First-principles data

We ran r²SCAN on Heusler CeAg2In and found that its CIE 1976 lightness is 73, its CIE 1976 a* coordinate is 6, its color parameter b* is 5 and its chroma C* is 7.

We ran r²SCAN on Y2Mg3Ag2 (space group No. 12) and found that its CIE 1976 lightness is 83, its CIE 1976 a* coordinate is -1, its color parameter b* is 6 and its chroma C* is 6.

We ran r2SCAN+rVV10 on HfTe2 (space group P63mc) and found that its CIE 1976 lightness is 72, its CIE 1976 a* coordinate is 3, its color parameter b* is 28 and its chroma C* is 28.

We ran r²SCAN on ScCuIn2 (space group Cmcm) and found that its CIE 1976 lightness is 77, its CIE 1976 a* coordinate is 1, its color parameter b* is 1 and its chroma C* is 2.

When Pt3B2 (space group No. 167) is calculated with r²SCAN, the CIE 1976 lightness is 75, the CIE 1976 a* coordinate is 0.00, the color parameter b* is 0.00 and the chroma C* is 0.00.

When YMg4Au2 (space group P42/mnm) is calculated with r²SCAN, the CIE 1976 lightness is 88, the CIE 1976 a* coordinate is 1, the color parameter b* is 9 and the chroma C* is 9.

When MgIn15Sn4 (space group No. 123) is calculated with r²SCAN, the CIE 1976 lightness is 95, the CIE 1976 a* coordinate is 0.00, the color parameter b* is 0.00 and the chroma C* is 0.00.

We ran r²SCAN on ScZrCoIr (space group No. 216) and found that its CIE 1976 lightness is 75, its CIE 1976 a* coordinate is -2, its color parameter b* is 1 and its chroma C* is 2.

When La2Sc2Ge2O (space group No. 139) is calculated with r²SCAN, the CIE 1976 lightness is 71, the CIE 1976 a* coordinate is 3, the color parameter b* is 3 and the chroma C* is 4.

When Sc5RhIn4 (space group No. 123) is calculated with r²SCAN, the CIE 1976 lightness is 74, the CIE 1976 a* coordinate is 0.00, the color parameter b* is 0.00 and the chroma C* is 0.00.

We ran r²SCAN on Sc4GeAs2P (space group No. 10) and found that its CIE 1976 lightness is 67, its CIE 1976 a* coordinate is 0.00, its color parameter b* is -3 and its chroma C* is 3.

We ran r²SCAN on Ag5ZnGa6 (space group C2/m) and found that its CIE 1976 lightness is 93, its CIE 1976 a* coordinate is 0.00, its color parameter b* is 0.00 and its chroma C* is 0.00.